Calculated properties

| crystal | symmetry | system | theory | result |
|---|---|---|---|---|
| trigonal Ge6SiC | P3m1 | +0.75% (0001) biaxial strain | HSE06 | theoretical band gap 0.00 eV |
| tetragonal Mn-Os-Al compound MnOsAl | P4/nmm | - | PBEsol | mass density 12.10 g/cc; average nearest-neighbor distance 2.496 Å; lattice constant a 2.812 Å; lattice parameter c 9.447 Å; mean distance d_avg of the 14 nearest atoms from the Os site 2.785 Å |
| monoclinic Ac4N2Se3 | C2/m | - | PBEsol | Debye temperature (elastic) 190.4 K |
| rhombohedral hafnium tin nitride Hf2SnN | R-3m | same cell size and shape as Ti2SnN | LDA | D(E) averaged from about 0.2 eV below to about 0.2 eV above EF 0.403 states/eV per atom; average Fermi velocity 6.582 10⁵ m/s |